Computed values

orthorhombic Ga<sub>4</sub>S<sub>4</sub>TeSe in Imm2 / PBEsol / excess enthalpy over a mechanical mixture of I41md Ga<sub>2</sub>S<sub>2</sub>Te and I41md Ga<sub>2</sub>S<sub>2</sub>Se 1.482 meV atom⁻¹